Computed values

TiCoRhSi [Cmmm] by vdW-DF-cx -> average DOS within approximately ±0.4 eV of the Fermi level 0.661 states/eV per atom
ordered PbS$_{0.2}$Se$_{0.8}$ [C2/m], under biaxial strain of +2% in the (001) plane by GFN1-xTB (tight binding) -> average volume per atom 25.8 Å3/atom